Simulation summary

compound	system	theory	remark	result
TiHI3* dissociation to TiI3* + H* on the (110) face of the γ phase of TiAl, Al-terminated	-	rev-vdW-DF2	this method missed its lab check	activation energy from the adsorbed reactant 0.30 eV
HCN(a) → CH(a) + N(a) on the Ir(111) surface with a preadsorbed carbon density of 3.9 atoms/nm²	1.03 nm² cell	r2SCAN+rVV10//rev-vdW-DF2	the same calculation in rev-vdW-DF2 missed its lab check on clean surfaces' barriers; the barrier may be too high, as the path starts above the reactants' lowest state; the layer rearranges into a higher form than its reference, and a lower one may exist; the search may have missed a lower arrangement of the layer	activation energy from the adsorbed reactant 1.50 eV; E_TS − E(separately adsorbed products) 1.82 eV; energy of the activated complex relative to the reactant in the gas phase 0.31 eV; change in transition-state energy from the clean surface, with both energies relative to the gas 1.11 eV
reaction Ru(dmbd)* → Ru(CH3C(CH)C(CH2)CH3)* + H* on Ru(0001)	dmbd: 2,3-dimethylbutadiene	r2SCAN+rVV10//rev-vdW-DF2	the same calculation in rev-vdW-DF2 missed its lab check	activation energy from the adsorbed reactant 0.29 eV
the reaction SiH3OH* → SiH3* + OH* on Mo(110)	-	RPBE//rev-vdW-DF2	it probably has a faster way to split	activation energy from the adsorbed reactant 0.70 eV; energy of the activated complex relative to the reactant in the gas phase -1.21 eV
dissociation of (CH3)3CNH2* into (CH3)3CNH* and H* on N-terminated ε-TaN(10-11)	-	RPBE//rev-vdW-DF2	-	activation energy from the adsorbed reactant 0.87 eV; energy of the activated complex relative to the reactant in the gas phase -0.18 eV
splitting of adsorbed Al(CH3CH(CH2)CH3)2Br into surface-bound Al(CH3CH(CH2)CH3)2 and one bromine adatom on the aluminum-terminated (110) face of Al3Ta	-	optB88-vdW//rev-vdW-DF2	the same calculation in rev-vdW-DF2 missed its lab check	activation energy from the adsorbed reactant 0.28 eV; energy of the activated complex relative to the reactant in the gas phase -1.49 eV
reaction AlCpI* → Al(Cp)* + I* on Al-terminated θ-CuAl2(001)	-	rev-vdW-DF2	this method missed its lab check; the saddle has no imaginary mode on a rigid slab	activation energy from the adsorbed reactant 0.30 eV
reaction Rh(EtCp)(chd)* → Rh(chd)* + (EtCp)* on Rh(211)	chd: 1,3-cyclohexadiene	rev-vdW-DF2	this method missed its lab check; DFT didn't follow the whole path; the saddle is mainly another motion than the bond's breaking	activation energy from the adsorbed reactant 0.17 eV; energy of the activated complex relative to the reactant in the gas phase -3.45 eV
splitting of Al(CH3)2ClF* into Al(CH3)ClF* and CH3* on the RuAl(100) surface with aluminum as the outermost layer	-	optB88-vdW//rev-vdW-DF2	the same calculation in rev-vdW-DF2 missed its lab check	activation energy from the adsorbed reactant 0.55 eV
C2H2* → 2 CH* on N/Ti-terminated TiN(100)	-	optB88-vdW//rev-vdW-DF2	the same calculation in rev-vdW-DF2 missed its lab check	activation energy from the adsorbed reactant 1.53 eV; energy of the activated complex relative to the reactant in the gas phase 0.85 eV
dissociation step C2H5(a) → CH3(a) + CH2(a) on the Si-terminated C49-TiSi2(021) slab (bulk cell with a < c < b)	-	RPBE//rev-vdW-DF2	-	activation energy from the adsorbed reactant 2.17 eV
reaction SiH2I2* → SiHI2* + H* on Si-terminated CoSi2(111) precovered with 4.0 (Cp) per nm²	1.49 nm² cell	rev-vdW-DF2	this method missed its lab check on clean surfaces' barriers	activation energy from the adsorbed reactant 0.92 eV; energy of the activated complex relative to the reactant in the gas phase 0.37 eV
reaction CH* → C* + H* on Ni/Si-terminated NiSi(111) precovered with 7.8 Si per nm²	1.16 nm² cell	optB88-vdW//rev-vdW-DF2	the same calculation in rev-vdW-DF2 missed its lab check on clean surfaces' barriers; the surface itself rearranges	activation energy from the adsorbed reactant 2.13 eV; E_TS − E(separately adsorbed products) 1.66 eV
MoI(a) → Mo(a) + I(a) step on a hexagonal MoSi2(10-11) slab terminated by Si	-	rev-vdW-DF2	this method missed its lab check; the surface itself rearranges; the saddle is mainly another motion than the bond's breaking	activation energy from the adsorbed reactant 1.04 eV
surface dissociation step AlCl3F* + * → AlCl3* + F* on Al/Ir-terminated IrAl(110)	-	rev-vdW-DF2	this method missed its lab check; a lower path, on which other bonds change too, may exist; only an estimate, as no saddle converged	activation energy from the adsorbed reactant 0.94 eV
the reaction Al(N(CH3)2)(C2H5)* → Al(N(CH3)2)* + C2H5* on Al/Sc-terminated Al3Sc(111)	-	rev-vdW-DF2	this method missed its lab check	activation energy from the adsorbed reactant 1.31 eV